Q: What does MACE-MPA-0 (machine-learned potential) give for BaPbNb₂O₆ in P4/mmm (remark: without LO-TO splitting)?
A: The highest phonon wavenumber at q = 0 (without LO–TO splitting) is 441 cm^-1.

Task: estimate the PBE+D3(BJ) result for ScB₂As₃ in P3̄m1 (with the lattice vectors of AlB₂As₃).
Answer: mean density of states in a window of roughly ±0.4 eV centred on E_F 0.533 states/eV per atom